Compound; Symmetry; Case; Theory; Remark; Result
TaO; Pm3̄m; -; DFT (PBEsol); -; formation energy from the elements -2.1 eV per atom
InNb₅(101) surface; P4/mmm; 9.6 Å slab; DFT (r2SCAN); -; "avg. NN distance r_NN 2.759 Å; film thickness measured between the outermost atomic centers 8.054 Å; shortest interatomic distance 2.646 Å"
Zr3Nb2Sn3; P63/mcm; neutral Nb vacancy, 32-atom cell; DFT (r2SCAN); -; electronic density of states near the Fermi level (within about 0.4 eV) 0.628 states/eV per atom
CuPt₂Co₂(010) surface; Imm2; 3.6 Å slab; DFT (PBEsol); -; net magnetization 0.9 Bohr magnetons per atom
CoCu2In3; C2/m; -; vdW-DF2; -; volume 19 Å³ per atom
MoKCsOF₅; Imm2; -; DFT (PBEsol); -; formation energy from the elements -2.7 eV per atom
Ti3MoRu2; P4/mmm; Au substituting for Ru, 1 in 8; DFT (PBEsol); -; energy of substitution 0.7 eV
CdNi₄Dy; F4̄3m; substitutional lanthanum on the dysprosium site, 1 out of 4; DFT (PBEsol); "not the ground state; doubtful"; "electronic density of states near the Fermi level (within about 0.4 eV) 1.473 states/eV per atom; spin polarization P close to the Fermi level -47.30 %"
GeBi₂S₄; R3̄m; 2D sheet, 2L; HLE17; -; m_e* 0.21 m₀
MgCd2ZnSe4; P3m1; (11-20) surface, 4.2 Å film; hybrid DFT (HSE06); -; computed smallest direct gap 3.360 eV
In₆Cu₄IrCo; C2/m; -; hybrid DFT (HSE06); -; electronic density of states near the Fermi level (within about 0.4 eV) 0.259 states/eV per atom
Cu₃Ni₈; C2/m; -; optPBE-vdW; -; computed bandgap 0.0 eV
Os₂Yb; P6₃/mmc; substitutional calcium on the ytterbium site, 1 out of 12; DFT (r2SCAN); -; electronic density of states near the Fermi level (within about 0.4 eV) 2.795 states/eV per atom
MgSn3Zn2O6; Cm; -; DFT (LDA); -; "computed largest E_g near the Fermi energy 1.609 eV; computed electronic gap between occupied and empty levels 1.609 eV"
VTi₃Te₆; R3̄; neutral antisite tellurium on the titanium sublattice (7-fold site), relative to the pure elements, supercell of 30 atoms; WC; doubtful: it includes the strain energy of another functional's geometry; formation energy E_f 3.0 eV
Sn₃Ge₈Si₃; Cm; substitutional gallium on the germanium site (site 5 of 8), 1 out of 16; hybrid DFT (HSE06); -; energy of substitution 0.1 eV